RbHgIF2 (P2_1/m, No. 11) by r²SCAN+rVV10 => hole mass (along b) 4.0 m_e, hole mass (along c) 8.0 m_e, hole mass (normal to the bc plane) 30 m_e
CrZr6I12 (R-3) by r²SCAN+rVV10 => hole mass (in the ab plane) 7.2 m_e, hole mass (along c) 5.9 m_e
C6H10N2S2 (C2/c, No. 15) by r²SCAN+rVV10 => hole mass (along c) 3.4 m_e, hole mass (along b) 7.7 m_e
copper gallium aluminum oxide (CuGaAlO4) (P4_122, No. 91) by r²SCAN => hole mass (along c) 22 m_e
C24H24O2S6 (P-1, No. 2) by r²SCAN+rVV10 => hole mass (along a) 0.45 m_e, hole mass (at 13° from c) 20 m_e, hole mass (at 7° from the normal to the ac plane) 49 m_e
Ag2GeS3 (P21/c) by r²SCAN => hole mass (at 12° from the normal to the ab plane) 1.6 m_e, hole mass (at 12° from a) 2.3 m_e, hole mass (along b) 2.6 m_e
sodium silver scandium bromide (NaAg2ScBr6) (R3, No. 146) by r²SCAN+rVV10 => hole mass (in the ab plane) 2.5 m_e, hole mass (along c) 1.5 m_e
SrZrGe2O7 (C2, No. 5) by r²SCAN => hole mass (at 32° from a) 1.6 m_e, hole mass (at 32° from the normal to the ab plane) 5.7 m_e, hole mass (along b) 12 m_e